Computed values

amorphous InGaZnO4 of low density (5.53 g/cm³), O atom (bonded to 3 In and 1 Zn; 2.91 Å from the defect) at an O vacancy holding two H (charge +2; as one H on metal and a hydroxyl; the missing O was bonded to 2 In and 1 Zn; nearest metals In at 2.1 Å, In at 2.1 Å, Zn at 2.6 Å, Zn at 3.6 Å and Zn at 3.6 Å)
functional: DFT-r2SCAN
remark: not checked against measurements; a learned potential made the glass; without the cell's charged background, about 0.2 eV higher per unit of positive charge; with the core hole its sign may differ
initial-state O 1s core-level binding energy shift relative to the O average in the defect-free film: -0.01 eV
change in the atom's initial-state O 1s binding energy on introducing the defect: 0.19 eV